optB88-vdW run on trigonal Al2NbHf3C2 [P3m1] finished: N(E) within ~0.2 eV of EF = 0.345 states/eV per atom
r2SCAN meta-GGA run on Pd3InCu2 [P-3m1] finished: N(E) within ~0.2 eV of EF = 0.463 states/eV per atom, Drude plasma energy ħω_p averaged over directions = 5.904 eV, in-plane Drude plasma frequency = 5.852 eV, c-axis unscreened plasma energy = 6.006 eV, ρ × λ (directional average) = 10.56 10⁻¹⁶ Ω m², ab-plane ρ × λ = 9.744 10⁻¹⁶ Ω m²
WC run on orthorhombic Al3Ni5 [Cmmm], +2% (010) biaxial strain finished: N(E) within ~0.2 eV of EF = 0.475 states/eV per atom
r2SCAN meta-GGA run on CuPSe [Pmn21] finished: N(E) within ~0.2 eV of EF = 0.394 states/eV per atom
r2SCAN meta-GGA run on rhombohedral NiNa2O2 [R-3m] finished: N(E) within ~0.2 eV of EF = 0.429 states/eV per atom, spin polarization around the Fermi energy = 76.71 %, largest on-site spin moment = 1.352 μB
HSE06 hybrid DFT run on monoclinic Al4N2PSb [Pm], uniaxial strain ∥ [001]: +1% finished: N(E) within ~0.2 eV of EF = 0.095 states/eV per atom
PBEsol+U run on tetragonal Ga2Ir2Gd [I4/mmm], uniaxial strain ∥ [001]: -2% finished: N(E) within ~0.2 eV of EF = 0.450 states/eV per atom, spin polarization around the Fermi energy = -8.96 %, largest on-site spin moment = 6.924 μB
DFT (PBEsol) run on TaW2ReP4 [P-6m2] finished: N(E) within ~0.2 eV of EF = 0.456 states/eV per atom, polycrystalline shear modulus in the Voigt-Reuss-Hill approximation = 130.4 GPa, E_VRH = 333.0 GPa, C11 = 346.9 GPa, C12 = 160.0 GPa, C13 = 191.8 GPa